Simulation summary

RbCuPdTe5 (space group P21/m) by r2SCAN -> hot-electron cooling rate via polar phonon emission 0.240 eV/ps, hot-electron mass 1.091 mₑ, inverse effective permittivity 1/ε(∞) − 1/ε(0) for cooling by polar phonon emission 0.0306
Rb2Se5 (space group C2/m, No. 12) by r²SCAN+rVV10 -> hot-electron cooling rate via polar phonon emission 1.182 eV/ps, Fröhlich phonon emission time of a hot electron 7.6 fs, hot-electron mass 0.721 mₑ, energy relaxation rate of a hot hole from polar optical phonon (POP) scattering 0.873 eV/ps, inverse POP emission rate of hot holes 9.7 fs, hot-hole effective mass 0.594 mₑ
RbLiZnSe2 (space group P3m1, No. 156) by r²SCAN+rVV10 -> hot-electron cooling rate via polar phonon emission 1.333 eV/ps, Fröhlich phonon emission time of a hot electron 13.6 fs, hot-electron mass 0.213 mₑ, energy relaxation rate of a hot hole from polar optical phonon (POP) scattering 3.496 eV/ps, inverse POP emission rate of hot holes 5.1 fs, hot-hole effective mass 1.547 mₑ